Computed values

Formula	Case	Theory	Remark	Result
H-capped Si(111) (one H per first-layer Si) functionalized with 5.2 F per nm² by displacement of H	recoil ejection of F from the surface, outermost F atom with 1 F-Si bond to the surface, recoil along the outward surface normal, 1.15 nm² cell, 0 K	r2SCAN+rVV10 on r2SCAN geometries	the same calculation in r2SCAN missed its lab check on differences between elements' cohesive energies	unrelaxed removal energy of neutral F (all atoms fixed) 5.81 eV
Si0.5Ge0.5(100)-(2×1), with one H on each dimer atom, then modified (H replaced by F: 3.3 per nm²)	recoil ejection of F from the surface, kick along the outward normal to the F atom, which has 1 F-Si bond to the surface and is outermost, 1.22 nm² cell at 0 K	DFT-r2SCAN	not checked against measurements	unrelaxed removal energy of neutral F (all atoms fixed) 5.84 eV
initially bare TiN(100), then modified (N replaced by O: 1.4 per nm²)	recoil ejection of TiO from the surface, kick along the outward normal to the group TiO as a whole with ligands that it shared with its neighbours, which has 4 Ti-N and 4 O-Ti bonds to the surface and whose Ti lies 0.20 Å below the highest atom, 0.71 nm² cell at 0 K	PBEsol on r2SCAN geometries	not checked against measurements	energy required to fully detach neutral TiO without re-optimisation of either fragment 13.26 eV
structurally rearranged model of a-Si3N4 with F and NH species	recoil ejection of H from the surface, outermost H atom with 1 H-N bond to the surface, recoil along the outward surface normal, 1.16 nm² cell, 0 K	RPBE on r2SCAN geometries	not checked against measurements; a learned potential made the glass	unrelaxed removal energy of neutral H (all atoms fixed) 4.84 eV